Relaxed structures from a DFT study of these cases:
- S in place of one Mo atom in the top plane of the Mo(111) surface
- S in place of one Mo atom 0.7 Å below the Mo(111) surface
- S in place of one Mo atom 2.5 Å below the Mo(111) surface
- S in place of one Mo atom 5.2 Å below the Mo(111) surface

They can include metastable forms, forms that only their symmetry keeps from distorting, and reference structures, such as a clean host or a free molecule. Many lattices were held, and may come from another functional. Learned potentials proposed many of the starting structures, and made any amorphous part.

A slab (35 Mo and 1 S atoms), relaxed in rev-vdW-DF2 with the first 9 atoms held:
36
Lattice="7.7127 0 0 -3.8564 6.6794 0 0 0 23.5" pbc="T T F"
Mo 2.571 0 5.5
Mo -1.286 2.227 5.5
Mo 2.571 4.453 5.5
Mo 5.142 0 6.409
Mo 1.286 2.227 6.409
Mo -2.571 4.453 6.409
Mo 0 0 7.318
Mo 3.856 2.227 7.318
Mo 0 4.453 7.318
Mo 2.573 0.003 8.077
Mo 6.424 2.226 8.077
Mo 2.573 4.45 8.076
Mo 1.282 2.227 9.057
Mo -2.569 4.456 9.057
Mo 1.287 6.676 9.058
Mo 0 0 9.955
Mo 3.856 2.226 9.958
Mo 0 4.453 9.955
Mo 2.573 0.004 10.901
Mo 6.423 2.227 10.9
Mo 2.573 4.449 10.902
Mo 1.275 2.226 11.814
Mo -2.565 4.462 11.814
Mo 1.291 6.67 11.815
Mo 0 0 12.717
Mo 3.857 2.226 12.698
Mo 0.001 4.453 12.717
Mo -1.268 2.226 13.615
Mo 2.562 4.47 13.62
Mo -1.294 6.664 13.617
Mo 5.11 0.057 14.452
Mo 1.347 2.226 14.453
Mo 5.112 4.398 14.453
Mo -0.001 0.004 15.148
Mo -0.003 4.453 15.148
S 3.844 2.236 15.192

A slab (35 Mo and 1 S atoms), relaxed in rev-vdW-DF2 with the first 9 atoms held:
36
Lattice="7.7127 0 0 -3.8564 6.6794 0 0 0 23.5" pbc="T T F"
Mo 2.571 0 5.5
Mo -1.286 2.227 5.5
Mo 2.571 4.453 5.5
Mo 5.142 0 6.409
Mo 1.286 2.227 6.409
Mo -2.571 4.453 6.409
Mo 0 0 7.318
Mo 3.856 2.227 7.318
Mo 0 4.453 7.318
Mo 2.577 0 8.08
Mo 6.424 2.221 8.08
Mo 2.568 4.458 8.08
Mo 5.142 0 9.088
Mo 1.286 2.226 9.059
Mo -2.571 4.453 9.059
Mo 0.026 0 9.955
Mo 3.844 2.249 9.955
Mo -0.013 4.43 9.955
Mo 2.576 0 10.883
Mo 6.425 2.222 10.881
Mo 2.568 4.457 10.883
Mo 5.142 0 11.781
Mo 1.286 2.226 11.821
Mo -2.571 4.453 11.821
Mo 7.682 0 12.677
Mo 3.872 2.199 12.677
Mo 0.016 4.48 12.678
Mo -1.274 2.246 13.652
Mo 2.581 4.433 13.656
Mo -1.307 6.678 13.656
Mo 1.287 2.225 14.461
Mo 5.14 4.453 14.461
Mo 7.458 0.001 15.07
Mo 3.984 2.008 15.071
Mo 0.12 4.662 15.074
S 1.279 6.67 15.905

A slab (35 Mo and 1 S atoms), relaxed in rev-vdW-DF2 with the first 9 atoms held:
36
Lattice="7.7127 0 0 -3.8564 6.6794 0 0 0 23.5" pbc="T T F"
Mo 2.571 0 5.5
Mo -1.286 2.227 5.5
Mo 2.571 4.453 5.5
Mo 5.142 0 6.409
Mo 1.286 2.227 6.409
Mo -2.571 4.453 6.409
Mo 0 0 7.318
Mo 3.856 2.227 7.318
Mo 0 4.453 7.318
Mo 2.569 0 8.076
Mo -1.285 2.228 8.076
Mo 2.572 4.452 8.076
Mo 5.142 0 9.043
Mo 1.286 2.227 9.045
Mo -2.571 4.453 9.045
Mo 7.706 0 9.952
Mo 3.86 2.221 9.952
Mo 0.003 4.458 9.952
Mo 2.595 0 10.899
Mo 6.415 2.205 10.899
Mo 2.559 4.474 10.899
Mo 1.285 2.226 11.784
Mo -2.571 4.453 11.784
Mo 5.142 0 11.917
Mo 0.079 0 12.639
Mo 3.817 2.295 12.639
Mo -0.039 4.384 12.639
Mo 2.699 0 13.693
Mo 6.363 2.115 13.692
Mo 2.507 4.564 13.693
S 5.141 0 14.421
Mo 1.285 2.226 14.39
Mo -2.571 4.453 14.39
Mo 3.836 2.262 15.05
Mo -0.02 4.417 15.05
Mo 0.041 0 15.05

A slab (35 Mo and 1 S atoms), relaxed in rev-vdW-DF2 with the first 9 atoms held:
36
Lattice="7.7127 0 0 -3.8564 6.6794 0 0 0 23.5" pbc="T T F"
Mo 2.571 0 5.5
Mo -1.286 2.227 5.5
Mo 2.571 4.453 5.5
Mo 5.142 0 6.409
Mo 1.286 2.227 6.409
Mo -2.571 4.453 6.409
Mo 0 0 7.318
Mo 3.856 2.227 7.318
Mo 0 4.453 7.318
Mo 2.574 0 8.073
Mo -1.281 2.234 8.082
Mo 2.57 4.456 8.073
Mo 5.144 0.003 9.054
Mo 1.287 2.219 9.059
Mo 5.135 4.45 9.059
Mo 3.848 2.233 9.957
Mo 0.013 4.476 9.971
Mo -3.846 6.675 9.957
Mo 2.581 0.019 10.899
Mo 6.395 2.169 10.88
Mo 2.582 4.471 10.899
Mo 5.143 0.002 11.791
Mo 1.289 2.24 11.8
Mo -2.56 4.462 11.8
S -0.196 4.114 12.425
Mo 0.001 0.001 12.7
Mo 3.857 2.228 12.701
Mo 2.569 0.002 13.673
Mo 6.427 2.225 13.681
Mo 2.574 4.452 13.673
Mo 5.174 0.055 14.414
Mo 1.355 2.144 14.448
Mo 5.037 4.472 14.447
Mo 0 4.451 14.71
Mo 7.689 0.017 15.175
Mo 3.884 2.214 15.175

A slab (35 Mo and 1 S atoms), relaxed in rev-vdW-DF2 with the first 9 atoms held:
36
Lattice="7.7127 0 0 -3.8564 6.6794 0 0 0 23.5" pbc="T T F"
Mo 2.571 0 5.5
Mo -1.286 2.227 5.5
Mo 2.571 4.453 5.5
Mo 5.142 0 6.409
Mo 1.286 2.227 6.409
Mo -2.571 4.453 6.409
Mo 0 0 7.318
Mo 3.856 2.227 7.318
Mo 0 4.453 7.318
Mo -1.317 6.624 8.03
Mo -1.243 2.238 8.056
Mo 2.56 4.496 8.055
Mo 5.107 0.053 9.028
Mo 1.349 2.223 9.027
Mo 5.12 4.415 9.027
S 3.731 2.021 9.784
Mo 0.005 0.002 9.944
Mo 0.002 4.458 9.944
Mo 2.589 0.031 10.839
Mo -1.272 2.215 10.837
Mo 2.557 4.454 10.836
Mo 1.227 2.25 11.815
Mo -2.558 4.471 11.777
Mo 1.338 6.64 11.814
Mo 3.86 2.229 12.621
Mo -0.008 4.463 12.685
Mo -3.842 6.675 12.685
Mo 2.581 0.015 13.624
Mo 6.415 2.226 13.64
Mo 2.579 4.441 13.64
Mo 1.277 2.234 14.4
Mo -2.565 4.459 14.385
Mo 1.299 6.674 14.399
Mo 3.861 2.23 15.08
Mo -0.005 4.462 15.138
Mo -3.843 6.678 15.138
